DFT results

Crystal, Symmetry, System, Theory, Remark, Result
amorphous HfO2 with 6.7 OH per 100 Å² of surface, -, "reaction [C4H9S]* + HfI4 → I* + [C4H9S]HfI3 at a full inhibitor layer of butanethiol (bound by BuSH + OH* → C4H9S* + H2O; 3.3 per nm²), in-plane cell area 1.19 nm², pressure of the gas 10 Pa", transition-state theory on optB88-vdW//r2SCAN+rVV10, not checked against measurements; in the adsorbed product the ligand only bridges to the surface; one patch of a glass that a learned potential made; with estimated vibrations, Arrhenius activation energy of desorption of the gaseous product (250 °C) 1.14 eV; log10 of the rate constant of desorption of the gaseous product in s⁻¹ (250 °C) 9.6
uncovered (110) face of molybdenum, -, "O atom (bonded to 3 Mo of the surface; one of 2 alike) of reacted RuO4 (split into ORu (on Mo) and 3 × O (on Mo)), areal coverage of 0.89 per square nanometer", r2SCAN on r2SCAN+rVV10 geometries, other products may be lower, "Bader charge of O (ground state) -1.09 e; Bader charge of O (with the core hole, counting its charge) -0.76 e; adsorbate's gain of Bader electrons with the core hole (which overstates the charge transfer) 0.70; range of the initial-state O 1s shifts over the like atoms (highest less lowest) 0.07 eV"
zincblende Si0.5Ge0.5, "F-43m, no. 216", "B replacing Si, ordered alloy, ground-state structure in each charge state", r²SCAN, the same atoms are lower as another defect; not checked against measurements, "relaxation volume (charge -1, Fermi level at the valence band top) -17.3 Å³; relaxation volume (charge -1, Fermi level at the conduction band bottom) -14.5 Å³; slope of the formation energy with tensile biaxial strain in the (001) plane (charge -1, Fermi level at the valence band top) 118 meV/%; slope of the formation energy with tensile strain under uniaxial stress along [110] (charge -1, Fermi level at the valence band top) 57 meV/%"
(CH2)_S in free-standing monolayer 2H-WS2, -, -, HSE06, "such sites, shapes and spins missed their lab check", net spin moment (charge 0) 0.0 μB
ligand exchange [SbCl2(OH)(H2O)] + Cl⁻ + H⁺ ⇌ [SbCl3(H2O)] + H2O in water, -, -, r2SCAN-D4/SMD//B3LYP-D4 with 12 explicit outer waters, "not checked against measurements, and ωB97M-V/SMD's mean absolute error on binding constants is 1.8 log units", log10 of the equilibrium constant at 25 °C -4.4
decomposition of surface-bound CH3NH to CH3N* and H* on Ru/Si-terminated CsCl-type RuSi (110), -, -, harmonic transition-state theory on rev-vdW-DF2, this method missed its lab check on barriers, "log10 of the forward rate constant in s⁻¹ (200 °C) 4.9; log10 of the forward rate constant in s⁻¹ (300 °C) 6.3; log10 of the forward rate constant in s⁻¹ (400 °C) 7.3; log10 of the backward rate constant in s⁻¹ (300 °C, per site at unit coverages) 3.3"
uncovered (0001) face of ruthenium, -, "Cl atom (in ClSi; bonded to Si) of reacted Si2Cl6 (split into ClSi (on Ru), 3 × Cl (on Ru) and Cl2Si (on Ru)), areal coverage of 0.99 per square nanometer", r2SCAN+rVV10, other products may be lower, bond length Cl-Si 2.04 Å; height above the adsorbate-free surface's top heavy atom 3.8 Å
amorphous In-Zn oxide (In:Zn = 5:1), -, "In atom (bonded to 6 O at 2.09 to 2.30 Å), defect-free, quenched sample 1", LAK on r2SCAN geometries, "such values missed their lab check, which had only other elements; a learned potential made the glass", quadrupole coupling C_Q of ¹¹⁵In -185 MHz
the reaction RhCp(CO)2(g) + 17/14 Al(CH3)3(g) + 1/2 H2(g) → RhAl(s) + 3/14 Al(CH3)2Cp(g) + CpH(g) + 2 CO(g) + 15/7 CH4(g), -, -, CCSD(T) with measured sublimation enthalpies and rev-vdW-DF2's formation energy of the solid, -, reaction enthalpy at 298 K -2.19 eV
Si3H8* + Cl* → SiH3SiH2SiH2* + HCl* on Si-terminated Mo3Si(110), -, -, harmonic transition-state theory on rev-vdW-DF2, this method missed its lab check on barriers, "log10 of the forward rate constant in s⁻¹ (200 °C, per site at unit coverages) 1.7; log10 of the forward rate constant in s⁻¹ (300 °C, per site at unit coverages) 3.6; log10 of the forward rate constant in s⁻¹ (400 °C, per site at unit coverages) 5.0"
"amorphous Si2N2O substrate exposing 1.7 NH2, 3.4 OH and 3.4 NH sites per square nanometer", -, "reaction N-H* + MoF6 → N-MoF5* + HF, simulation cell cross-section 1.18 nm²", rev-vdW-DF2//r2SCAN+rVV10, not checked against measurements; its edge-sharing tetrahedra may be unusually reactive; one patch of a glass that a learned potential made; other bonds change too; the slab has a lower form, reaction energy (from the separated reactants to the separated products) 0.07 eV
a free-standing (100) film of 8 cation layers cut from α-PbO2-type (Pbcn) SnO2, -, "indexed on a 4.7 × 5.7 × 5.2 Å cell, bare", one-shot HSE06 on r2SCAN+rVV10 orbitals and geometries, not checked against measurements; the k-mesh can miss a band edge, ionisation energy (mean of both faces) 9.13 eV
gas-phase reaction SiBr2 → SiBr + Br, -, -, optB88-vdW//PBE0-D3(BJ), -, reaction enthalpy at 298 K 358.9 kJ/mol
gaseous CrI3, -, -, ωB97M-V//PBE0-D3(BJ), -, ground-state spin multiplicity 4
surface reaction Ir(CH2CHCH2)(ads) + H(ads) → Ir(ads) + CH3CHCH2(ads) on Ir(111), -, -, harmonic transition-state theory on r2SCAN+rVV10//rev-vdW-DF2, "the same calculation in rev-vdW-DF2 missed its lab check on barriers; the saddle is only one stage's, and another may be higher; DFT didn't follow the whole path", "log10 of the forward rate constant in s⁻¹ (200 °C, per site at unit coverages) -7.1; log10 of the forward rate constant in s⁻¹ (300 °C, per site at unit coverages) -3.8; log10 of the forward rate constant in s⁻¹ (400 °C, per site at unit coverages) -1.5; log10 of the backward rate constant in s⁻¹ (300 °C, per site at unit coverages) 7.0"
a parallel bilayer of PtS2 on H-MoTe2 with its upper layer shifted 7/12 of the cell's long diagonal from AbA AbC stacking, -, "sites lettered from the bottom, anions in capitals, strained to a common lattice, AbA BcA is at 1/3", r2SCAN+rVV10, not checked against measurements, energy relative to AbA BcA stacking 25.85 meV per unit cell; interlayer spacing between the facing atomic planes 3.332 Å; electrostatic potential step (vacuum above minus below) -214.7 mV
perovskite CaTiO3 with 1 Ti replaced by Si in a supercell of 8 formula units, -, "sp. gr. P-1, zero applied stress", PBEsol, not checked against measurements, "lowest zone-center optical phonon (40-atom cell, no LO-TO splitting) 61 cm-1; highest zone-center optical phonon (40-atom cell, no LO-TO splitting) 815 cm-1"
Ru(0001) surface covered by disordered RuO2 with 3.8 OH/nm² (Ru native-oxide model), -, "reaction MoCl5 → MoCl4* + Cl* at a full inhibitor layer of bis(dimethylamino)dimethylsilane (bound by SiMe2(NMe2)2 + H* → SiC4H12N* + C2H7N; 1.9 per nm²), simulation cell cross-section 1.57 nm²", optB88-vdW//r2SCAN+rVV10, not checked against measurements; its electronic state is in doubt; one patch of a glass that a learned potential made; other bonds change too, reaction energy (from the separated reactants to the adsorbed products) -1.78 eV
"SiH2(NHtBu)2 adsorbed on Si(111), with one H on each top Si atom", -, "undissociated, 0.65 molecules/nm²", r2SCAN+rVV10, -, shortest nonbonded distance from adsorbate Si to surface H 2.81 Å
B3 AlAs, -, "Co replacing Al, spin state with total moment 2 μB for defect charge 0 and 3 μB for defect charge -1", HSE06, "from an extrapolated curve; such barriers missed their lab check, and real ones can be far lower", classical capture barrier from the configuration-coordinate curves (hole capture at charge -1) 0.08 eV; Marcus capture barrier (hole capture at charge -1) 0.04 eV
wurtzite GaN co-doped with Mg (4.17% of cation sites) and Si (4.17% of cation sites), -, "fully relaxed Ga44Mg2Si2N48 supercell, one special quasi-random structure", HSE06, not checked against measurements, lattice constant a 3.180 Å; lattice constant c 5.168 Å
[MgF(H2O)5]+ in water, -, "geometry: octahedral, multiplicity: 1", ωB97M-V/SMD//B3LYP-D4 with no outer waters, -, Wiberg bond order from Mg to F 0.12; lowest Wiberg bond order from Mg to water 0.08; highest Wiberg bond order from Mg to water 0.09
a-InZnO (In:Zn = 1:1), -, "O atom (neighbours In at 2.15 Å (which has 5 O), In at 2.21 Å (6 O), In at 2.26 Å (6 O), In at 2.45 Å (5 O)), defect-free, melt-quenched sample 2", LAK ΔSCF on r2SCAN geometries, not checked against measurements; a learned potential made the glass, core-level O 1s binding-energy shift (relative to its element's mean in the defect-free film) -0.17 eV
A-type La2O3, -, Ni interstitial defect, HSE06, a lower state may be missing; a further charge may be stable; this method missed its lab check, lowest stable charge -2 e
"Nb,N-codoped polar orthorhombic Hf0.5Zr0.5O2 (Pca2₁) with Nb on 12.5% of cation sites and N on 6.25% of anion sites", -, "at zero stress, single quasirandom Hf14Zr14Nb4O60N4 supercell without domain walls, tensor axes: 1 long axis, 3 along P (P = 0 in fluorite)", LDA, not checked against measurements, elastic constant C11 418 GPa; elastic constant C22 411 GPa; elastic constant C33 402 GPa; elastic constant C23 143 GPa; elastic constant C13 133 GPa; elastic constant C12 167 GPa
neutral Na atom interacting with a neutral Pd atom in vacuum, -, most stable electronic state found within the spin-unrestricted approach, scalar-relativistic r2SCAN, -, expectation value of S² (0.2 Å apart) 3.75; expectation value of S² (0.25 Å apart) 3.75; expectation value of S² (0.3 Å apart) 3.75; expectation value of S² (0.35 Å apart) 3.75; expectation value of S² (0.4 Å apart) 0.78; expectation value of S² (0.45 Å apart) 0.76
Cu, Fm-3m, "Ta-N pair (Ta on Cu's site and interstitial N), 108-site supercell", RPBE on rescaled r2SCAN geometries, "not checked against measurements; only an order of magnitude, with no vibrational entropy", "log10 of the equilibrium pairing constant (the pairs' concentration over the product of the lone atoms', all per host atom, in dilute solution at 100 °C) 19.6; log10 of the equilibrium pairing constant (the pairs' concentration over the product of the lone atoms', all per host atom, in dilute solution at 400 °C) 11.2"
P21/c monoclinic phase of ZrO2 with La dopants on 6.25% of cation sites and Nb co-dopants on 6.25%, -, "fully relaxed Zr28La2Nb2O64 supercell, one special quasi-random structure", PBEsol, not checked against measurements, energy relative to the polar Pca21 phase -33.2 meV per formula unit
gas-phase dissociative ionization e⁻ + InMe2(acac) → InMe2 + acac⁺ (rearranged) + 2 e⁻, -, acac: acetylacetonato, PBE0-D3(BJ)//ωB97X-D3(BJ), not checked against measurements, thermochemical threshold energy at 0 K 12.35 eV
bare Pt(111), -, "reaction Hf(NMe2)4 → Hf(NMe2)3* + NMe2* (Hf(NMe2)4 = tetrakis(dimethylamido)hafnium) at a full inhibitor layer of trimethoxy(propyl)silane (bound by Si(nPr)(OMe)3 → SiC6H15O3* + ½ H2; 1.8 per nm²), 1.67 nm² cell, gas at 10 Pa", transition-state theory on rev-vdW-DF2//r2SCAN+rVV10, "not checked against measurements; an unconfirmed saddle; the product can fall back, so it assumes a further step that takes 1 s; with estimated vibrations", "log10 of the net rate per site in s⁻¹, ignoring competing reactions (150 °C) -15.6; log10 of the net rate per site in s⁻¹, ignoring competing reactions (250 °C) -16.1; log10 of the net rate per site in s⁻¹, ignoring competing reactions (350 °C) -16.5"
P21/c monoclinic phase of Hf0.5Zr0.5O2 with Y dopants at 6.25% of cation sites and charge-neutralizing O vacancies at 1.56% of sites, -, "lattice-matched to the polar phase's (111) plane under +3% biaxial strain, own minimum-energy orientation, cation disorder from a single Hf15Zr15Y2O63 SQS", PBEsol, not checked against measurements, shortest edge of the pseudocubic cell 4.998 Å; middle edge of the pseudocubic cell 5.158 Å; longest edge of the pseudocubic cell 5.343 Å
Dy-doped wurtzite AlN with Dy on 4.17% of cation sites, -, "zero stress, single Al46Dy2N48 SQS, lowest-energy unconstrained switching path found, 48 f.u. reversed", PBEsol, not checked against measurements, switching barrier 82.4 meV per formula unit